Crystal	Case	Method	Remark	Computed E_gap (counting any defect levels) [eV]
B1-phase AlN with Ca occupying 8.33% and Ta occupying 4.17% of cation sites	zero external stress, random alloy modelled by one Al42Ca4Ta2N48 SQS	r²SCAN+rVV10	the same calculation in HSE06 missed its lab check	2.11